tetragonal Pt-Cd compound PtCd (P4/mmm) by LAK (remark: not checked against measurements) -> total Fermi surface area, summed over both spins 27.1 Å⁻², Fermi velocity averaged over the Fermi surface 12.5 ×10⁵ m/s, DOS at EF 0.256 states/(eV atom)
tetragonal palladium silver phosphide (Pd5AgP) (P4/mmm) by RPBE (remark: not checked against measurements) -> total Fermi surface area, summed over both spins 22.8 Å⁻², Fermi velocity averaged over the Fermi surface 5.88 ×10⁵ m/s, DOS at EF 0.432 states/(eV atom)
Ca2MgPt2 (Immm) by HSE (remark: not checked against measurements) -> total Fermi surface area, summed over both spins 20.6 Å⁻², Fermi velocity averaged over the Fermi surface 8.78 ×10⁵ m/s, DOS at EF 0.344 states/(eV atom)
hexagonal Zr-Ni-Ga compound ZrNiGa (P-62m) by RPBE (remark: not checked against measurements; the lattice has imaginary phonons at 295 K in one or more functionals) -> total Fermi surface area, summed over both spins 11.9 Å⁻², Fermi velocity averaged over the Fermi surface 3.64 ×10⁵ m/s, DOS at EF 0.338 states/(eV atom)
Heusler ScCu2In (Fm-3m) by GGA-PBEsol (remark: not checked against measurements) -> total Fermi surface area, summed over both spins 23.1 Å⁻², Fermi velocity averaged over the Fermi surface 6.51 ×10⁵ m/s, DOS at EF 0.392 states/(eV atom)
CsCl-type LiAg by RPBE (remark: not checked against measurements) -> total Fermi surface area, summed over both spins 28.8 Å⁻², Fermi velocity averaged over the Fermi surface 11.1 ×10⁵ m/s, DOS at EF 0.290 states/(eV atom)
rock-salt SnP (Fm-3m) by r²SCAN + SOC (remark: not checked against measurements) -> total Fermi surface area, summed over both spins 33.3 Å⁻², Fermi velocity averaged over the Fermi surface 14.5 ×10⁵ m/s, DOS at EF 0.306 states/(eV atom)
NaCl-type ZrP by LAK (remark: not checked against measurements) -> total Fermi surface area, summed over both spins 32.1 Å⁻², Fermi velocity averaged over the Fermi surface 8.84 ×10⁵ m/s, DOS at EF 0.447 states/(eV atom)
tetragonal Pd-Cd compound PdCd (P4/mmm) by TASK (remark: not checked against measurements) -> total Fermi surface area, summed over both spins 26.3 Å⁻², Fermi velocity averaged over the Fermi surface 13.3 ×10⁵ m/s, DOS at EF 0.225 states/(eV atom)
Cu2ScAl (Fm-3m) by HSE (remark: not checked against measurements) -> total Fermi surface area, summed over both spins 22.8 Å⁻², Fermi velocity averaged over the Fermi surface 7.79 ×10⁵ m/s, DOS at EF 0.289 states/(eV atom)
Rh (Fm-3m) by HSE (remark: not checked against measurements) -> total Fermi surface area, summed over both spins 85.3 Å⁻², Fermi velocity averaged over the Fermi surface 8.67 ×10⁵ m/s, DOS at EF 0.910 states/(eV atom)
alpha-Ti (P6_3/mmc) by TASK (remark: not checked against measurements; the lattice has imaginary phonons at 295 K in one or more functionals) -> total Fermi surface area, summed over both spins 24.8 Å⁻², Fermi velocity averaged over the Fermi surface 4.06 ×10⁵ m/s, DOS at EF 0.688 states/(eV atom)
delta′-Al3Li (Pm-3m) by TASK (remark: not checked against measurements) -> total Fermi surface area, summed over both spins 35.1 Å⁻², Fermi velocity averaged over the Fermi surface 13.8 ×10⁵ m/s, DOS at EF 0.265 states/(eV atom)
α-NbPd3 by r²SCAN + SOC (remark: not checked against measurements) -> total Fermi surface area, summed over both spins 22.6 Å⁻², Fermi velocity averaged over the Fermi surface 5.58 ×10⁵ m/s, DOS at EF 0.452 states/(eV atom)
CrB-type YSi by HSE (remark: not checked against measurements) -> total Fermi surface area, summed over both spins 17.3 Å⁻², Fermi velocity averaged over the Fermi surface 5.99 ×10⁵ m/s, DOS at EF 0.409 states/(eV atom)
cubic Pt-Cu compound Pt7Cu (Fm-3m) by GGA-PBEsol (remark: not checked against measurements) -> total Fermi surface area, summed over both spins 62.9 Å⁻², Fermi velocity averaged over the Fermi surface 5.43 ×10⁵ m/s, DOS at EF 1.25 states/(eV atom)
Heusler LiNi2Sn by r²SCAN (remark: not checked against measurements; the lattice has imaginary phonons at 295 K in one or more functionals) -> total Fermi surface area, summed over both spins 41.7 Å⁻², Fermi velocity averaged over the Fermi surface 6.29 ×10⁵ m/s, DOS at EF 0.573 states/(eV atom)
Heusler LiAg2In by r²SCAN + SOC (remark: not checked against measurements) -> total Fermi surface area, summed over both spins 32.0 Å⁻², Fermi velocity averaged over the Fermi surface 13.4 ×10⁵ m/s, DOS at EF 0.268 states/(eV atom)
hexagonal lutetium iridium boride (LuIr3B2) (P6/mmm) by GGA-PBEsol (remark: not checked against measurements; the lattice has imaginary phonons at 295 K in one or more functionals) -> total Fermi surface area, summed over both spins 20.5 Å⁻², Fermi velocity averaged over the Fermi surface 6.18 ×10⁵ m/s, DOS at EF 0.303 states/(eV atom)
cubic Pt-Ag compound PtAg3 (Pm-3m) by HSE (remark: not checked against measurements) -> total Fermi surface area, summed over both spins 28.9 Å⁻², Fermi velocity averaged over the Fermi surface 12.7 ×10⁵ m/s, DOS at EF 0.264 states/(eV atom)
CrB-type HfAl by GGA-PBEsol (remark: not checked against measurements) -> total Fermi surface area, summed over both spins 24.4 Å⁻², Fermi velocity averaged over the Fermi surface 5.56 ×10⁵ m/s, DOS at EF 0.548 states/(eV atom)
C40 TaSi2 (P6_222) by GGA-PBEsol (remark: not checked against measurements) -> total Fermi surface area, summed over both spins 15.8 Å⁻², Fermi velocity averaged over the Fermi surface 4.94 ×10⁵ m/s, DOS at EF 0.344 states/(eV atom)
tetragonal lanthanum osmium silicide (LaOs2Si2) (I4/mmm) by r²SCAN + SOC (remark: not checked against measurements) -> total Fermi surface area, summed over both spins 18.8 Å⁻², Fermi velocity averaged over the Fermi surface 5.43 ×10⁵ m/s, DOS at EF 0.427 states/(eV atom)
tetragonal copper arsenide (Cu2As) (P4/nmm) by RPBE (remark: not checked against measurements) -> total Fermi surface area, summed over both spins 28.9 Å⁻², Fermi velocity averaged over the Fermi surface 7.80 ×10⁵ m/s, DOS at EF 0.362 states/(eV atom)